Computed values

According to r2SCAN, Ca2Rh in C2/m has a real dielectric function ε_1(633 nm) of -2.4 and a dielectric loss factor ε″ at 633 nm wavelength of 14.
At the r2SCAN level, TiPt3Cu2 in Cmmm shows a real dielectric function ε_1(633 nm) of 9.8 and a dielectric loss factor ε″ at 633 nm wavelength of 28.
According to r2SCAN, In9Ga2Sn in P4/mmm has a real dielectric function ε_1(633 nm) of -44 and a dielectric loss factor ε″ at 633 nm wavelength of 19.
At the r2SCAN level, MgPd3 in Fm-3m shows a real dielectric function ε_1(633 nm) of -8.2 and a dielectric loss factor ε″ at 633 nm wavelength of 26.
According to r2SCAN, Hf2CoIr in P4/mmm has a real dielectric function ε_1(633 nm) of 3.0 and a dielectric loss factor ε″ at 633 nm wavelength of 15.
According to r2SCAN, Y3Rh8In in R3m has a real dielectric function ε_1(633 nm) of -15 and a dielectric loss factor ε″ at 633 nm wavelength of 31.
At the r2SCAN level, Sc6CuSe2 in P-62m shows a real dielectric function ε_1(633 nm) of -0.74 and a dielectric loss factor ε″ at 633 nm wavelength of 16.
According to r2SCAN, MgTi3N in Cmcm has a real dielectric function ε_1(633 nm) of -1.4 and a dielectric loss factor ε″ at 633 nm wavelength of 20.
At the r2SCAN level, VFe3Ni4 in I4/mmm shows a real dielectric function ε_1(633 nm) of -7.6 and a dielectric loss factor ε″ at 633 nm wavelength of 45.
According to r2SCAN, LaYNiPd in Amm2 has a real dielectric function ε_1(633 nm) of -0.67 and a dielectric loss factor ε″ at 633 nm wavelength of 19.
At the r2SCAN level, SrPd5 in P6/mmm shows a real dielectric function ε_1(633 nm) of -8.5 and a dielectric loss factor ε″ at 633 nm wavelength of 17.
According to r2SCAN, Sc2ZrInB in P4/mmm has a real dielectric function ε_1(633 nm) of 9.7 and a dielectric loss factor ε″ at 633 nm wavelength of 14.
At the r2SCAN level, Cu6Zn2Si in C2/m shows a real dielectric function ε_1(633 nm) of -13 and a dielectric loss factor ε″ at 633 nm wavelength of 11.
According to r2SCAN, Sc2Cu2Bi in P4/mbm has a real dielectric function ε_1(633 nm) of 7.1 and a dielectric loss factor ε″ at 633 nm wavelength of 22.
At the r2SCAN level, Sr2Pd4Ga3Bi in P-4m2 shows a real dielectric function ε_1(633 nm) of -13 and a dielectric loss factor ε″ at 633 nm wavelength of 11.
At the r2SCAN level, Au7Sb3 in Immm shows a real dielectric function ε_1(633 nm) of -26 and a dielectric loss factor ε″ at 633 nm wavelength of 21.
At the r2SCAN level, YRuIrSi2 in I-4m2 shows a real dielectric function ε_1(633 nm) of 5.2 and a dielectric loss factor ε″ at 633 nm wavelength of 15.
According to r2SCAN, SrCu6Zn6 in Immm has a real dielectric function ε_1(633 nm) of -18 and a dielectric loss factor ε″ at 633 nm wavelength of 10.
At the r2SCAN level, La2Rh3CuGa4 in P-4m2 shows a real dielectric function ε_1(633 nm) of -2.9 and a dielectric loss factor ε″ at 633 nm wavelength of 18.
According to r2SCAN, Mg6IrIn2 in P-62m has a real dielectric function ε_1(633 nm) of -15 and a dielectric loss factor ε″ at 633 nm wavelength of 24.
According to r2SCAN, Y3RuIn3Sn2 in P-62m has a real dielectric function ε_1(633 nm) of 11 and a dielectric loss factor ε″ at 633 nm wavelength of 17.
At the r2SCAN+rVV10 level, Ga3Se4 in P-43m shows a real dielectric function ε_1(633 nm) of 3.1 and a dielectric loss factor ε″ at 633 nm wavelength of 0.41.
At the r2SCAN level, La5Pb3P in P6_3/mcm shows a real dielectric function ε_1(633 nm) of 8.5 and a dielectric loss factor ε″ at 633 nm wavelength of 17.
At the r2SCAN+rVV10 level, CaIn4SnSe8 in R3m shows a real dielectric function ε_1(633 nm) of 8.9 and a dielectric loss factor ε″ at 633 nm wavelength of 2.6.
At the r2SCAN level, La8IrCu2 in C2/m shows a real dielectric function ε_1(633 nm) of -10 and a dielectric loss factor ε″ at 633 nm wavelength of 23.
At the r2SCAN level, CaAlAs in Cmcm shows a real dielectric function ε_1(633 nm) of 14 and a dielectric loss factor ε″ at 633 nm wavelength of 4.6.
At the r2SCAN level, Sr3Mg4Si4 in Immm shows a real dielectric function ε_1(633 nm) of 24 and a dielectric loss factor ε″ at 633 nm wavelength of 17.
At the r2SCAN level, CaScPt2Al in I-4m2 shows a real dielectric function ε_1(633 nm) of -0.63 and a dielectric loss factor ε″ at 633 nm wavelength of 11.
At the r2SCAN level, CoSi in P2_1/c shows a real dielectric function ε_1(633 nm) of 12 and a dielectric loss factor ε″ at 633 nm wavelength of 20.
According to r2SCAN, LaGa3 in P6_3/mmc has a real dielectric function ε_1(633 nm) of -13 and a dielectric loss factor ε″ at 633 nm wavelength of 29.
At the r2SCAN level, Ni3Si in I4/mmm shows a real dielectric function ε_1(633 nm) of -8.9 and a dielectric loss factor ε″ at 633 nm wavelength of 24.
At the r2SCAN level, BaIn in I4/mmm shows a real dielectric function ε_1(633 nm) of -4.8 and a dielectric loss factor ε″ at 633 nm wavelength of 13.